Simulation summary

Crystal, Symmetry, Theory, Enthalpy of formation [eV atom⁻¹]
monoclinic Ta4GaSiB4, "P2/c, #13", r2SCAN, -0.6